{"formula": "CdI2-type bilayer PbCl2, parallel layers, stacking AbC AbC", "case": "anion positions in capital letters, lowest atomic plane first", "xc": "DFT-LDA", "remark": "not checked against measurements", "interlayer spacing between the facing atomic planes [Å]": 2.559, "interlayer shear mode of rigid layers [cm-1]": 17.4, "interlayer breathing mode of rigid layers [cm-1]": 26.7}
{"formula": "Au4 supported on trimethylsilylated α-cristobalite SiO2(101) with OSiMe3 and OH surface densities of 2.4 and 2.4 nm⁻², respectively", "case": "lowest-energy isomer identified, without surface reaction", "xc": "rev-vdW-DF2", "remark": "the same calculation in r2SCAN+rVV10 missed its lab check; may include a change of the surface itself; an atom lies within the surface; the flat form isn't level", "binding energy per atom against isolated adatoms (positive if bound) [eV]": 1.50, "energy to detach one atom as an isolated adatom [eV]": 2.47, "energy per atom relative to the bulk metal [eV]": 1.42, "binding energy per atom against free atoms (positive if bound) [eV]": 1.95, "energy to split into adsorbed clusters of 2 and 2 atoms [eV]": 0.50}
{"formula": "Si diffusion along the coincidence interface between Mo (110) and the Ti-terminated (111) face of TiN", "case": "commensurate 14:13 interface supercell, rotated 0.8°, TiN strained 0.2%/-2.7%", "xc": "DFT (r2SCAN)", "remark": "this method missed its lab check; an idealized interface", "activation energy including any defect formation (along [-111]) [eV]": 3.98, "activation energy including any defect formation (along [1-12]) [eV]": 3.98}
{"formula": "4H-SiC", "sg": "P63mc", "case": "Sc on Si's site next to a vacancy of Si, on the hexagonal site of Si and the quasi-cubic site of Si, net spin 3 μB at charge -2 and 2 μB at charge -3", "xc": "hybrid DFT (HSE06)", "remark": "the same atoms are lower as another defect; the spin is unsure; the pair isn't bound at some charges; such values missed their lab check", "emission width at 0 K (hole capture at charge -3) [eV]": 0.31}
{"formula": "heavily germanium-doped AlN (P63mc, 2.78% of the aluminum replaced, 1.3×10²¹ dopant atoms/cm³)", "case": "periodically doped with neutral impurities, r2SCAN cell parameters from before doping, excluding SOC", "xc": "TASK on r2SCAN geometries", "remark": "not checked against measurements", "calculated mean energy of the majority-spin Ge s level in the gap (above the valence band edge) [eV]": 4.20, "calculated bottom of the majority-spin Ge s level in the gap (above the valence band edge) [eV]": 4.05, "calculated top of the majority-spin Ge s level in the gap (above the valence band edge) [eV]": 4.28, "filling of the majority-spin Ge s level in the gap [%]": 100, "share on Ge of the majority-spin Ge s level in the gap [%]": 36}
{"formula": "amorphous oxide of Ga and Zn in the atomic ratio 1:5", "case": "O atom (neighbours Zn at 1.77 Å (which has 2 O), Zn at 1.91 Å (4 O), Zn at 1.92 Å (4 O); 3.07 Å from the defect) at an O vacancy (charge +2; the missing O was bonded to 1 Ga and 2 Zn; nearest metals Ga at 1.8 Å, Zn at 2.1 Å, Zn at 2.5 Å, Zn at 3.2 Å and Zn at 3.6 Å), convolved with a 1 eV broadening function, energies calibrated on the observed peak of ZnO", "xc": "LAK with a full core hole on r2SCAN geometries", "remark": "not checked against measurements; a learned potential made the glass", "peak cross-section of the O K-edge absorption (1st of 3 peaks) [Mb]": 0.78, "peak cross-section of the O K-edge absorption (2nd of 3 peaks) [Mb]": 0.78, "peak cross-section of the O K-edge absorption (3rd of 3 peaks) [Mb]": 0.51}
{"formula": "amorphous mixed oxide of indium, gallium and zinc in the atomic proportions 3:1:2", "case": "O atom (bonded to 2 In and 1 Zn; 2.75 Å from the defect) at interstitial H (charge -1; as H on metal; nearest metals Zn at 1.7 Å, In at 1.8 Å, In at 2.8 Å, In at 2.8 Å and Ga at 3.4 Å)", "xc": "DFT (r2SCAN)", "remark": "such values missed their lab check; a learned potential made the glass; usually not the lowest form at this charge", "quadrupole coupling C_Q of ¹⁷O [MHz]": 4.39, "field-gradient asymmetry η": 0.36}
{"formula": "ScF3(100) (5-fold-coordinated site)", "case": "reaction Sc* + F* + CF3COOH(g) → Sc(CF3COO)* + HF(g) at a top Sc atom (originally bonded to 5 F), surface unit cell of 1.62 nm²", "xc": "ωB97M-V//r2SCAN+rVV10", "remark": "not checked against measurements; includes a rearrangement of the surface", "reaction energy of the ligand's uptake [eV]": -0.82}
{"formula": "gaseous PMe2(NEt2)", "case": "name: (diethylamino)dimethylphosphine", "xc": "CCSD(T)//ωB97X-D3(BJ)", "remark": "not checked against measurements", "vertical ionization energy [eV]": 8.03, "adiabatic ionization energy [eV]": 7.07}
{"formula": "monoclinic ZrO2", "sg": "P2_1/c, #14", "case": "gallium–germanium defect pair (Ga_{Zr}–Ge_{Zr}), q = -3", "xc": "DFT (r2SCAN)", "remark": "such values missed their lab check", "initial-state O 1s binding-energy shift from the perfect crystal (one atom 3.1 Å from the defect's centre, the higher in value of 2 sorts there) [eV]": -0.52, "initial-state O 1s binding-energy shift from the perfect crystal (one atom 3.3 Å from the defect's centre) [eV]": -0.94, "initial-state O 1s binding-energy shift from the perfect crystal (one atom 3.4 Å from the defect's centre) [eV]": -1.14, "initial-state O 1s binding-energy shift from the perfect crystal (one atom 3.8 Å from the defect's centre) [eV]": -0.47, "initial-state O 1s binding-energy shift from the perfect crystal (one atom 3.9 Å from the defect's centre, the lower in value of 2 sorts there) [eV]": -0.63, "initial-state O 1s binding-energy shift from the perfect crystal (one atom 3.9 Å from the defect's centre, the higher in value of 2 sorts there) [eV]": -0.43}
{"formula": "LaCl3 (10-10) surface", "case": "reaction La* + 3 Cl* + 2 SMe2(g) → La vacancy + LaCl3(SMe2)2(g) at a top La atom (originally bonded to 8 Cl), surface unit cell of 1.96 nm²", "xc": "rev-vdW-DF2//r2SCAN+rVV10", "remark": "not checked against measurements", "overall reaction energy per atom removed [eV]": 2.62}
{"formula": "AlF3", "case": "recoiling F atom, α-AlF3 structure, bonded to 2 Al, 176-atom cell at 0 K, kicked along [0.7 0.3 -1 0.95], 28° from pointing at a bonded neighbour, on a line that passes 0.8 Å from the F atom 5.0 Å ahead, one trajectory after a recoil of 42.8 eV", "xc": "r2SCAN molecular dynamics", "kinetic energy of the struck atom (at 30.38 fs) [eV]": 4.90, "kinetic energy of the struck atom (at 45.27 fs) [eV]": 1.86, "kinetic energy of the struck atom (at 67.17 fs) [eV]": 0.09, "kinetic energy of the struck atom (at 103.35 fs) [eV]": 0.56, "kinetic energy of the struck atom (at 150.91 fs) [eV]": 0.08, "kinetic energy of the struck atom (at 227.29 fs) [eV]": 0.26}
{"formula": "SnS-type monolayer of Si2SeTe (Si and Se above, Si and Te below)", "case": "polar distortion along zigzag, clamped to the polar-phase lattice constants", "xc": "DFT-LDA", "remark": "not checked against measurements; rough, as the gap is nearly or fully closed; the gap closes away from the polar form, so it's sensitive to the k-mesh; the gap closes, so it's sensitive to the k-mesh", "energy relative to the polar form [meV per 4-atom cell]": 40.30}
{"formula": "Si28B24N54C8H10 model of amorphous SiBCN with 8 at.% hydrogen", "case": "one Xe atom, energetically preferred site in one glass model, centered 3.05 Å from the nearest atom of the unperturbed network, closest approach Xe–N at 3.22 Å, guest at rest", "xc": "r2SCAN+rVV10", "remark": "the glass is a bond-switching model; bonds of the glass change; counted from a lower form of the glass", "Bader charge of Xe [e]": 0.02, "largest displacement of an atom of the glass [Å]": 0.77, "strain energy of the glass [eV]": 0.07}
{"formula": "bare Pt(111)", "case": "N atom (bonded to 2 C and Hf, and to Pt of the surface; one of 2 alike) of intact adsorbed Hf(NMe2)4, coverage 0.94 per nm²", "xc": "r2SCAN on r2SCAN+rVV10 geometries", "Bader charge of N (ground state) [e]": -1.09, "Bader charge of N (with the core hole, counting its charge) [e]": -1.14, "adsorbate's gain of Bader electrons with the core hole (which overstates the charge transfer)": 0.71}
{"formula": "superlattice built from repeated rutile TiO2/HfO2 (101) bilayers", "case": "1 cation layers alternating with 3, unstressed Pc phase, parent rutile axes", "xc": "r2SCAN+rVV10", "remark": "not checked against measurements; undoped rutile TiO2 comes out much too soft", "mean polar displacement of Ti along a [Å]": 0.142, "mean polar displacement of Ti along b [Å]": 0.000, "mean polar displacement of Ti along c [Å]": 0.071}
{"formula": "hydroxyl-covered β-Ga2O3(010) slab with 5.8 terminal and 5.8 bridging OH per nm² of surface", "case": "O atom (in HO2; bonded to H and O) of the adsorbed product of the step OH* + H2O2 → OOH* + H2O, at a coverage of 0.73/nm²", "xc": "r2SCAN on r2SCAN+rVV10 geometries", "remark": "the product may have lower forms; less sure, as electrons probably drifted into a level that the hole pulls down", "Bader charge of O (with the core hole, counting its charge) [e]": -0.43, "adsorbate's gain of Bader electrons with the core hole (which overstates the charge transfer)": 0.28}
{"formula": "ordered inverse spinel Zn2SnO4", "sg": "P4_122, #91", "case": "molybdenum-for-zinc substitution (Mo_{Zn}), site 4a, first coordination shell 6 × O, average site–O distance 2.13 Å", "xc": "G0W0@r2SCAN + r2SCAN relaxation energies", "remark": "a lower state may be missing; less sure for a partly filled d or f shell; an unsure finite-size correction; the host's gap may be too narrow; not converged with the cell's size; not checked against measurements", "transition level above valence band (+4/+3) [eV]": 0.82}
{"formula": "amorphous mixed oxide of indium, gallium and zinc in the atomic proportions 2:1:2", "case": "Ga atom (bonded to 5 O; 2.55 Å from the defect) at interstitial H (charge +1; as a hydroxyl; nearest metals Zn at 2.5 Å, Zn at 2.5 Å, Ga at 2.5 Å, In at 2.7 Å and In at 3.2 Å)", "xc": "DFT (r2SCAN)", "remark": "such values missed their lab check; a learned potential made the glass", "quadrupole coupling C_Q of ⁷¹Ga [MHz]": 22.9, "field-gradient asymmetry η": 0.06}
{"formula": "2H-WSe2", "sg": "P6_3/mmc, #194", "case": "vacancy–hydrogen defect pair (V_{W}–H_{i}), 2H polytype, at the measured lattice, charge -2, Cs but nearly C2v symmetry", "xc": "DFT (PBEsol)", "mean distance from H to 2 W neighbours (for the defect's H) [Å]": 1.884}
{"formula": "Hf on Ga's site near the interface of amorphous HfO2 on amorphous InGa3Zn2O8", "case": "2.8 Å into the amorphous InGa3Zn2O8 from interface 1, at a site bonded to 4 O, Fermi level at the VBM of amorphous InGa3Zn2O8, against hcp Hf and α-Ga", "xc": "hybrid DFT (HSE06)", "remark": "one site in one model; includes a wider rearrangement of the stack; not converged with the cell's size; a hybrid's energy for a metal is a doubtful reference; not checked against measurements", "formation energy (charge +1) [eV]": -6.64}
{"formula": "GaN", "case": "cadmium–lithium defect pair (Cd_{Ga}–Li_{i}), charge +1, spin 1/2, about Cs symmetry, nucleus: N with 4 Ga at 1.94 to 1.95 Å, 2.98 Å from the atom with the most spin, mean of 2 alike", "xc": "r2SCAN on HSE06 geometries", "quadrupole coupling eQVzz/h of ¹⁴N [MHz]": 0.30, "net spin on the atom (in its Voronoi cell) [electrons]": 0.053}
{"formula": "amorphous In-Ga-Zn oxide (In:Ga:Zn = 3:2:1)", "case": "O atom (of a hydroxyl; neighbours In at 2.26 Å (which has 6 O), In at 2.28 Å (7 O), In at 2.39 Å (6 O), In at 2.54 Å (6 O); H at 0.981 Å; 0.98 Å from the defect) at interstitial H (charge +1; as a hydroxyl; nearest metals In at 2.6 Å, In at 2.7 Å, In at 2.7 Å, Ga at 2.8 Å and In at 3.0 Å), 1 eV broadening, energy scale calibrated to ZnO's measured peak", "xc": "r2SCAN with half a core hole", "remark": "not checked against measurements; a learned potential made the glass", "peak cross-section of the O K-edge absorption (1st of 3 peaks) [Mb]": 0.87, "peak cross-section of the O K-edge absorption (2nd of 3 peaks) [Mb]": 0.90, "peak cross-section of the O K-edge absorption (3rd of 3 peaks) [Mb]": 1.38}
{"formula": "single H trapped at an O vacancy in amorphous In–W–O with an In:W cation ratio of 14:1", "case": "site mean", "xc": "DD-PBE0", "remark": "a learned potential made the glass; not checked against measurements; only 4 of 12 sites gave a value", "reaction energy per H of filling the vacancy from H2 gas (negative if favourable) (charge 0 when empty and +1 when filled, Fermi level at the conduction band minimum) [eV]": -0.48}
{"formula": "AlN", "case": "aluminum–nitrogen divacancy (V_{Al}–V_{N}), total spin moment of 1 μB in the -1 charge state and 0 μB in the -2 charge state", "xc": "hybrid DFT (HSE06)", "remark": "such values missed their lab check", "relaxation energy (charge -1, from the geometry of charge -2) [eV]": 0.85, "Huang Rhys factor (charge -1, from the geometry of charge -2)": 19, "effective phonon energy (charge -1, along the -1/-2 configuration coordinate) [meV]": 37, "relaxation energy (charge -2, from the geometry of charge -1) [eV]": 1.21, "Huang Rhys factor (charge -2, from the geometry of charge -1)": 24, "effective phonon energy (charge -2, along the -1/-2 configuration coordinate) [meV]": 45}
{"formula": "S vacancy with added F near the interface of amorphous SiO2 on monolayer MoS2", "case": "1L-MoS2 side of interface 1, defect-interface separation 1.5 Å", "xc": "r2SCAN+rVV10", "remark": "one site in one model; shallow levels aren't counted", "stable charge with the Fermi level at the VBM of monolayer MoS2 [e]": 1, "stable charge with the Fermi level at the CBM of monolayer MoS2 [e]": -1}
{"formula": "Nd-doped tetragonal (P42/nmc) HfO2 with Nd on 6.25% of cation sites and compensating vacancies on 1.56% of O sites", "case": "polar-phase (001) in-plane lattice, ε_∥ = 0%, this phase in its lowest-energy epitaxial orientation, single quasirandom Hf30Nd2O63 supercell", "xc": "r2SCAN+rVV10", "remark": "the tetragonal cell is distorted, and is tetragonal only on average", "density [g/cm³]": 10.207, "effective polar phonon frequency [cm-1]": 248}
{"formula": "monoclinic HfO2", "case": "fluorine–scandium defect pair (F_{O}–Sc_{Hf}), charge 0, on the O site with 3 Hf at 2.04 to 2.14 Å, atom: F with 2 Hf at 2.13 to 2.25 Å, 1 Sc at 2.19 Å and 4 O at 2.52 to 2.76 Å, part of the defect", "xc": "DFT (r2SCAN)", "Bader charge of F (ground state) [e]": -0.79}
{"formula": "Si(111), with one H on each top Si atom", "case": "etch step (*Si)3Si• + IF5(g) → (*Si)3SiF + IF4(g) (the dangling bond taking F from IF5), 1.15 nm² cell", "xc": "HSE06-D3(BJ)//r2SCAN+rVV10", "remark": "this method missed its lab check on barriers; semilocal DFT tends to lower or remove radicals' barriers", "activation barrier (from the adsorbed state) [eV]": 0.27, "transition-state energy (relative to the separated reactants) [eV]": -0.15}
{"formula": "cubic Ni3Al", "sg": "Pm-3m, #221", "case": "Al randomly substituted for Ni, 5.8 per 100 lattice sites, i.e. 8% of the Ni sublattice, ferromagnetic initialization, static lattice, directionally averaged, two-current model", "xc": "PBEsol + Kubo-Greenwood", "remark": "the extrapolation to zero broadening is over 20% unsure; spin mixing could raise it; spin-orbit coupling, which is left out, would probably raise it; any ferromagnetism of this host is weak, and may not be real", "residual resistivity [μΩ cm]": 52.4, "residual resistivity per defect concentration [μΩ cm per % of sites]": 9.1}
{"formula": "amorphous mixed oxide of indium, gallium and zinc in the atomic proportions 3:1:1", "case": "In atom (bonded to 5 O; 3.05 Å from the defect) at interstitial H (charge -1; as H on metal; nearest metals Zn at 1.9 Å, In at 1.9 Å, In at 2.1 Å, In at 3.1 Å and In at 3.2 Å)", "xc": "DFT (r2SCAN)", "remark": "not checked against measurements; a learned potential made the glass; usually not the lowest form at this charge; includes a lasting rearrangement of the glass; without the cell's charged background, about 0.2 eV higher per unit of positive charge; with the core hole its sign may differ", "initial-state In 1s binding-energy shift (relative to its element's mean in the defect-free film) [eV]": 0.03, "initial-state In 1s binding-energy shift (relative to the same atom without the defect) [eV]": -0.18}
{"formula": "the gas-phase protolysis WOF4 + (CH3)2NNH2 → WO(CH3N(CH3)NH)F3 + HF", "xc": "transition-state theory with Eckart tunneling on PW6B95-D3(BJ)//ωB97X-D3(BJ)", "remark": "the same calculation in ωB97M-V missed its lab check on rates; overstated, as the saddle lies below the reactants", "log10 of the rate constant in cm³ molecule⁻¹ s⁻¹ (100 °C, high-pressure limit)": -13.7, "log10 of the rate constant in cm³ molecule⁻¹ s⁻¹ (200 °C, high-pressure limit)": -14.1, "log10 of the rate constant in cm³ molecule⁻¹ s⁻¹ (300 °C, high-pressure limit)": -14.3, "log10 of the rate constant in cm³ molecule⁻¹ s⁻¹ (400 °C, high-pressure limit)": -14.4}